[DFT-HSE06] interstitial H near the interface of amorphous SiO2 on amorphous InGaZnO4 (model 2), 3.5 Å into the amorphous InGaZnO4 from interface 2, bonded to 1 O at charge +1, bonded to 1 Ga + 1 In at charge -1 (remark: one site in one model; one charge is only metastable; a charge may be bound only by the small cell; its depth differs with its charge; this method missed its lab check): thermodynamic charge-state transition energy (+1/0) measured from the valence band top of amorphous InGaZnO4 = 6.64 eV, separation between the amorphous InGaZnO4 conduction-band edge and the +1/0 trap level, E_C − E_t = -4.01 eV, thermodynamic charge-state transition energy (+1/0) measured from the valence band top of amorphous SiO2 = 7.38 eV, separation between the amorphous SiO2 conduction-band edge and the +1/0 trap level, E_C − E_t = 0.09 eV
[TASK] oxygen vacancy near the a-Al2O3/a-InGaZnO4 interface, d = 3.2 Å from interface 1 into a-Al2O3, local coordination 4 × Al (remark: one site in one model; one charge is only metastable; the same calculation in HSE06 missed its lab check): thermodynamic charge-state transition energy (+1/0) measured from the valence band top of amorphous InGaZnO4 = 2.80 eV